{"compound": "InAg₂Y₅", "space_group": "I4/mcm", "method": "DFT-PBEsol", "DOS near EF (about ±0.4 eV) [states/eV per atom]": 1.232}
{"compound": "Ag₃PdSc₄", "space_group": "P4/mmm", "method": "DFT-r2SCAN", "DOS near EF (about ±0.2 eV) [states/eV per atom]": 0.724}
{"compound": "Sn₃MoS₄Te₄", "space_group": "Cm", "system": "neutral molybdenum self-interstitial (Moᵢ), 24-atom cell", "method": "DFT-r2SCAN", "maximum displacement of a host atom from its unrelaxed position [Å]": 0.810}
{"compound": "Ni₃CoZr₄", "space_group": "Pmm2", "system": "tungsten substitutional on zirconium (W_Zr) (next to 4 Co and 3 Ni), 1 in 16", "method": "r2SCAN+SOC", "DOS near EF (about ±0.4 eV) [states/eV per atom]": 0.671}
{"compound": "Pd5AgZn4", "space_group": "P4/mmm", "system": "(101) surface, 11.4 Å film", "method": "HSEsol", "calculated band gap Eg [eV]": 0.00}
{"compound": "ordered GaP₀.₈₇₅As₀.₁₂₅", "space_group": "Fmm2", "system": "germanium substitutional on phosphorus (Ge_P) (site 3 of 3), 1 in 14", "method": "DFT-r2SCAN", "remark": "doubtful", "substitution energy [eV]": 1.66}
{"compound": "cation-ordered rock-salt NbLi₃O₄", "system": "zinc substitutional on niobium (Zn_Nb), 1 in 4", "method": "DFT-r2SCAN", "lattice constant a [Å]": 8.368, "average nearest-neighbor distance at the 3-coordinate dopant site [Å]": 1.960, "relative change in volume per atom [%]": -0.997}
{"compound": "MoW₂Ge₃Si₃", "space_group": "I4mm", "method": "DFT-PBEsol", "V/N [Å³ per atom]": 14.1}